With HSE06 + Boltzmann transport with a constant relaxation time, we obtain for NbNiSi (space group Pnma, orthorhombic) (at the r2SCAN equilibrium geometry, lattice constants ordered b < a < c) (remark: the same calculation in r2SCAN missed its lab check on Hall coefficients for a constant mean free path; a component's sign depends on the scattering that is assumed) an ordinary weak-field Hall coefficient at 295 K (negative if electron-like) (field along a) of -8.37 ×10⁻¹⁰ m³/C, an ordinary weak-field Hall coefficient at 295 K (negative if electron-like) (field along b) of -2.12 ×10⁻¹⁰ m³/C, an ordinary weak-field Hall coefficient at 295 K (negative if electron-like) (field along c) of -6.13 ×10⁻¹⁰ m³/C and an ordinary weak-field Hall coefficient at 295 K (negative if electron-like) (averaged over directions) of -5.54 ×10⁻¹⁰ m³/C.

With PBEsol + Boltzmann transport with a constant mean free path, we obtain for HfNi3 (space group R-3m, rhombohedral) (cell and coordinates from the r²SCAN meta-GGA) (remark: the same calculation in r2SCAN missed its lab check; the mean Hall coefficient's sign depends on the scattering that is assumed; so anisotropic that a polycrystal's value can lie far from the mean) an ordinary weak-field Hall coefficient at 295 K (negative if electron-like) (field along a) of -6.44 ×10⁻¹⁰ m³/C, an ordinary weak-field Hall coefficient at 295 K (negative if electron-like) (field along c) of 14.2 ×10⁻¹⁰ m³/C and an ordinary weak-field Hall coefficient at 295 K (negative if electron-like) (averaged over directions) of 0.438 ×10⁻¹⁰ m³/C.

Calculations on Nb3Si2 (space group P4/mbm, tetragonal) (cell and coordinates from the r²SCAN meta-GGA) with HSE06 + Boltzmann transport with a constant relaxation time (remark: the same calculation in r2SCAN missed its lab check on Hall coefficients for a constant mean free path) yield an ordinary weak-field Hall coefficient at 295 K (negative if electron-like) (field along a) of -4.30 ×10⁻¹⁰ m³/C, an ordinary weak-field Hall coefficient at 295 K (negative if electron-like) (field along c) of -5.60 ×10⁻¹⁰ m³/C and an ordinary weak-field Hall coefficient at 295 K (negative if electron-like) (averaged over directions) of -4.74 ×10⁻¹⁰ m³/C.

Calculations on CaGe (space group Cmcm) (r2SCAN structure, axes c < a < b) with LAK + Boltzmann transport with a constant relaxation time (remark: the same calculation in r2SCAN missed its lab check on Hall coefficients for a constant mean free path; the mean Hall coefficient's sign depends on the scattering that is assumed; so anisotropic that a polycrystal's value can lie far from the mean) yield an ordinary weak-field Hall coefficient at 295 K (negative if electron-like) (field along a) of -4.59 ×10⁻¹⁰ m³/C, an ordinary weak-field Hall coefficient at 295 K (negative if electron-like) (field along b) of 15.8 ×10⁻¹⁰ m³/C, an ordinary weak-field Hall coefficient at 295 K (negative if electron-like) (field along c) of 3.69 ×10⁻¹⁰ m³/C and an ordinary weak-field Hall coefficient at 295 K (negative if electron-like) (averaged over directions) of 4.97 ×10⁻¹⁰ m³/C.

Calculations on La2Te5 (space group Cmcm, orthorhombic) (structure optimized with r2SCAN, axes chosen so that b > c > a) with PBEsol + Boltzmann transport with a constant mean free path (remark: the same calculation in r2SCAN missed its lab check; without dispersion, so weakly bound layers or chains may lie too far apart; the mean Hall coefficient's sign depends on the scattering that is assumed; may not be converged; so anisotropic that a polycrystal's value can lie far from the mean; numerically unsure, as it hardly conducts in one direction) yield an ordinary weak-field Hall coefficient at 295 K (negative if electron-like) (field along a) of 11.2 ×10⁻¹⁰ m³/C, an ordinary weak-field Hall coefficient at 295 K (negative if electron-like) (field along b) of -0.191 ×10⁻¹⁰ m³/C, an ordinary weak-field Hall coefficient at 295 K (negative if electron-like) (field along c) of 2.92 ×10⁻¹⁰ m³/C and an ordinary weak-field Hall coefficient at 295 K (negative if electron-like) (averaged over directions) of 4.63 ×10⁻¹⁰ m³/C.

Calculations on Ni3ZnB2 (space group C2/m, monoclinic) (r2SCAN-relaxed structure, b < c < a) with r2SCAN + Boltzmann transport with a constant mean free path (remark: this method missed its lab check; the bands' parts of the mean Hall coefficient nearly cancel, so unequal scattering could change even its sign) yield an ordinary weak-field Hall coefficient at 295 K (negative if electron-like) (averaged over directions) of 0.215 ×10⁻¹⁰ m³/C.

Calculations on Ag3BO3 (space group R32) (r2SCAN structure) with PBEsol + Boltzmann transport with a constant mean free path (remark: the same calculation in r2SCAN missed its lab check; the lattice has imaginary phonons at 295 K in one or more functionals; a component's sign depends on the scattering that is assumed) yield an ordinary weak-field Hall coefficient at 295 K (negative if electron-like) (field along a) of 12.3 ×10⁻¹⁰ m³/C, an ordinary weak-field Hall coefficient at 295 K (negative if electron-like) (field along c) of -44.1 ×10⁻¹⁰ m³/C and an ordinary weak-field Hall coefficient at 295 K (negative if electron-like) (averaged over directions) of -6.51 ×10⁻¹⁰ m³/C.

With LAK + Boltzmann transport with a constant relaxation time, we obtain for Na3AgIn2 (space group Fd-3m) (r2SCAN structure) (remark: the same calculation in r2SCAN missed its lab check on Hall coefficients for a constant mean free path; may not be converged) an ordinary weak-field Hall coefficient at 295 K (negative if electron-like) of 13.7 ×10⁻¹⁰ m³/C.

Calculations on Heusler Cu2ScAl (cell and coordinates from the r²SCAN meta-GGA) with r2SCAN + Boltzmann transport with a constant relaxation time (remark: this method missed its lab check on Hall coefficients for a constant mean free path) yield an ordinary weak-field Hall coefficient at 295 K (negative if electron-like) of 0.240 ×10⁻¹⁰ m³/C.

Calculations on CsGa7 (space group R-3m, rhombohedral) (cell and coordinates from the r²SCAN meta-GGA) with r2SCAN + SOC + Boltzmann transport with a constant mean free path (remark: the same calculation in r2SCAN missed its lab check; a component's sign depends on the scattering that is assumed; so anisotropic that a polycrystal's value can lie far from the mean) yield an ordinary weak-field Hall coefficient at 295 K (negative if electron-like) (field along a) of -76.6 ×10⁻¹⁰ m³/C, an ordinary weak-field Hall coefficient at 295 K (negative if electron-like) (field along c) of -14.3 ×10⁻¹⁰ m³/C and an ordinary weak-field Hall coefficient at 295 K (negative if electron-like) (averaged over directions) of -55.9 ×10⁻¹⁰ m³/C.

With PBEsol + Boltzmann transport with a constant mean free path, we obtain for Zr2InC MAX phase (space group P63/mmc, hexagonal) (cell and coordinates from the r²SCAN meta-GGA) (remark: the same calculation in r2SCAN missed its lab check; the mean Hall coefficient's sign depends on the scattering that is assumed; so anisotropic that a polycrystal's value can lie far from the mean) an ordinary weak-field Hall coefficient at 295 K (negative if electron-like) (field along a) of 1.64 ×10⁻¹⁰ m³/C, an ordinary weak-field Hall coefficient at 295 K (negative if electron-like) (field along c) of 4.68 ×10⁻¹⁰ m³/C and an ordinary weak-field Hall coefficient at 295 K (negative if electron-like) (averaged over directions) of 2.65 ×10⁻¹⁰ m³/C.

Calculations on LiPtGa2 (space group Fm-3m, cubic) with RPBE + Boltzmann transport with electron-phonon scattering (remark: the same calculation in r2SCAN missed its lab check on Hall coefficients for a constant mean free path) yield an ordinary weak-field Hall coefficient at 295 K (negative if electron-like) of 1.32 ×10⁻¹⁰ m³/C and a phonon-limited Hall mobility at 295 K of 12 cm²/(V s).

Calculations on SrCu (space group P63/mmc) (r2SCAN structure) with LAK + Boltzmann transport with a constant mean free path (remark: the same calculation in r2SCAN missed its lab check; without dispersion, so weakly bound layers or chains may lie too far apart) yield an ordinary weak-field Hall coefficient at 295 K (negative if electron-like) (field along a) of -4.53 ×10⁻¹⁰ m³/C, an ordinary weak-field Hall coefficient at 295 K (negative if electron-like) (field along c) of 4.09 ×10⁻¹⁰ m³/C and an ordinary weak-field Hall coefficient at 295 K (negative if electron-like) (averaged over directions) of -1.66 ×10⁻¹⁰ m³/C.

Calculations on C54 TiSi2 (space group Fddd) (r2SCAN structure, axes a < b < c) with HSE06 + Boltzmann transport with a constant mean free path (remark: the same calculation in r2SCAN missed its lab check; the mean Hall coefficient's sign depends on the scattering that is assumed) yield an ordinary weak-field Hall coefficient at 295 K (negative if electron-like) (field along a) of 2.14 ×10⁻¹⁰ m³/C, an ordinary weak-field Hall coefficient at 295 K (negative if electron-like) (field along b) of 1.44 ×10⁻¹⁰ m³/C, an ordinary weak-field Hall coefficient at 295 K (negative if electron-like) (field along c) of 2.12 ×10⁻¹⁰ m³/C and an ordinary weak-field Hall coefficient at 295 K (negative if electron-like) (averaged over directions) of 1.90 ×10⁻¹⁰ m³/C.

Calculations on NiAs-type NbS (space group P63/mmc) (r2SCAN structure) with LAK + Boltzmann transport with a constant mean free path (remark: the same calculation in r2SCAN missed its lab check; the lattice has imaginary phonons at 295 K in one or more functionals) yield an ordinary weak-field Hall coefficient at 295 K (negative if electron-like) (field along a) of -1.91 ×10⁻¹⁰ m³/C, an ordinary weak-field Hall coefficient at 295 K (negative if electron-like) (field along c) of -0.229 ×10⁻¹⁰ m³/C and an ordinary weak-field Hall coefficient at 295 K (negative if electron-like) (averaged over directions) of -1.35 ×10⁻¹⁰ m³/C.

Calculations on SrAuCd (space group Pnma, orthorhombic) (at the r2SCAN equilibrium geometry, lattice constants ordered b < a < c) with PBEsol + Boltzmann transport with a constant relaxation time (remark: the same calculation in r2SCAN missed its lab check on Hall coefficients for a constant mean free path) yield an ordinary weak-field Hall coefficient at 295 K (negative if electron-like) (field along a) of 5.02 ×10⁻¹⁰ m³/C, an ordinary weak-field Hall coefficient at 295 K (negative if electron-like) (field along b) of -2.78 ×10⁻¹⁰ m³/C, an ordinary weak-field Hall coefficient at 295 K (negative if electron-like) (field along c) of 0.969 ×10⁻¹⁰ m³/C and an ordinary weak-field Hall coefficient at 295 K (negative if electron-like) (averaged over directions) of 1.07 ×10⁻¹⁰ m³/C.

With LAK + Boltzmann transport with a constant relaxation time, we obtain for RhSn (space group P213) (r2SCAN structure) (remark: the same calculation in r2SCAN missed its lab check on Hall coefficients for a constant mean free path; the mean Hall coefficient's sign depends on the scattering that is assumed) an ordinary weak-field Hall coefficient at 295 K (negative if electron-like) of 7.13 ×10⁻¹⁰ m³/C.

With r2SCAN + SOC + Boltzmann transport with a constant relaxation time, we obtain for CaZnPb (space group P63/mmc) (r2SCAN structure) (remark: the same calculation in r2SCAN missed its lab check on Hall coefficients for a constant mean free path; the mean Hall coefficient's sign depends on the scattering that is assumed; so anisotropic that a polycrystal's value can lie far from the mean) an ordinary weak-field Hall coefficient at 295 K (negative if electron-like) (field along a) of 13.9 ×10⁻¹⁰ m³/C, an ordinary weak-field Hall coefficient at 295 K (negative if electron-like) (field along c) of 0.959 ×10⁻¹⁰ m³/C and an ordinary weak-field Hall coefficient at 295 K (negative if electron-like) (averaged over directions) of 9.61 ×10⁻¹⁰ m³/C.

Calculations on ZrCoP (space group Pnma, orthorhombic) (at the r2SCAN equilibrium geometry, lattice constants ordered b < a < c) with PBEsol + Boltzmann transport with a constant mean free path (remark: the same calculation in r2SCAN missed its lab check) yield an ordinary weak-field Hall coefficient at 295 K (negative if electron-like) (field along a) of -124 ×10⁻¹⁰ m³/C, an ordinary weak-field Hall coefficient at 295 K (negative if electron-like) (field along b) of 18.1 ×10⁻¹⁰ m³/C, an ordinary weak-field Hall coefficient at 295 K (negative if electron-like) (field along c) of 94.1 ×10⁻¹⁰ m³/C and an ordinary weak-field Hall coefficient at 295 K (negative if electron-like) (averaged over directions) of -3.83 ×10⁻¹⁰ m³/C.

Calculations on TaCr2 (space group Fd-3m, cubic) (cell and coordinates from the r²SCAN meta-GGA) with r2SCAN + SOC + Boltzmann transport with a constant relaxation time (remark: the same calculation in r2SCAN missed its lab check on Hall coefficients for a constant mean free path) yield an ordinary weak-field Hall coefficient at 295 K (negative if electron-like) of 2.74 ×10⁻¹⁰ m³/C.

With HSE06 + Boltzmann transport with a constant relaxation time, we obtain for Ti4P3 (space group I-43d, cubic) (cell and coordinates from the r²SCAN meta-GGA) (remark: the same calculation in r2SCAN missed its lab check on Hall coefficients for a constant mean free path) an ordinary weak-field Hall coefficient at 295 K (negative if electron-like) of -1.75 ×10⁻¹⁰ m³/C.

Calculations on AgCuO2 (space group C2/m) (r2SCAN structure, axes b < c < a) with r2SCAN + Boltzmann transport with a constant relaxation time (remark: this method missed its lab check on Hall coefficients for a constant mean free path; its Fermi surface is small, so slight doping could change this greatly; it has a gap, or nearly one, in some functional, so may be no metal; the lattice has imaginary phonons at 295 K in one or more functionals; so anisotropic that a polycrystal's value can lie far from the mean) yield an ordinary weak-field Hall coefficient at 295 K (negative if electron-like) (averaged over directions) of -29.6 ×10⁻¹⁰ m³/C.

Calculations on ZrBi2 (space group Pnnm, orthorhombic) (at the r2SCAN equilibrium geometry, lattice constants ordered c < a < b) with LAK + Boltzmann transport with a constant relaxation time (remark: the same calculation in r2SCAN missed its lab check on Hall coefficients for a constant mean free path; without dispersion, so weakly bound layers or chains may lie too far apart; the mean Hall coefficient's sign depends on the scattering that is assumed; so anisotropic that a polycrystal's value can lie far from the mean) yield an ordinary weak-field Hall coefficient at 295 K (negative if electron-like) (field along a) of -10.6 ×10⁻¹⁰ m³/C, an ordinary weak-field Hall coefficient at 295 K (negative if electron-like) (field along b) of -21.6 ×10⁻¹⁰ m³/C, an ordinary weak-field Hall coefficient at 295 K (negative if electron-like) (field along c) of -34.6 ×10⁻¹⁰ m³/C and an ordinary weak-field Hall coefficient at 295 K (negative if electron-like) (averaged over directions) of -22.3 ×10⁻¹⁰ m³/C.

Calculations on Chevrel-phase YMo6S8 (cell and coordinates from the r²SCAN meta-GGA) with r2SCAN + SOC + Boltzmann transport with a constant relaxation time (remark: the same calculation in r2SCAN missed its lab check on Hall coefficients for a constant mean free path; so anisotropic that a polycrystal's value can lie far from the mean) yield an ordinary weak-field Hall coefficient at 295 K (negative if electron-like) (field along a) of 13.8 ×10⁻¹⁰ m³/C, an ordinary weak-field Hall coefficient at 295 K (negative if electron-like) (field along c) of 44.7 ×10⁻¹⁰ m³/C and an ordinary weak-field Hall coefficient at 295 K (negative if electron-like) (averaged over directions) of 24.1 ×10⁻¹⁰ m³/C.